DFT results

* MnAl3 (space group I4/mmm), (101) surface, top layer a half-occupied layer of Al, then Al and Mn: DFT-r2SCAN moment within spheres of topmost atoms (Mn) 3.17 μB